Compound; Case; Functional; Remark; Energy of the 0/-1 charge transition level above the valence-band maximum of silicon [eV]
interstitial hydrogen close to the interface of SiO2 with the (001) face of silicon (model 2); 7.3 Å into the Si from interface 1, bonded to 2 Si at charge +1, bonded to 1 Si at charge -1; r2SCAN meta-GGA; "one site in one model; a metastable level in HSE06; its depth differs with its charge; the same calculation in HSE06 missed its lab check"; 0.51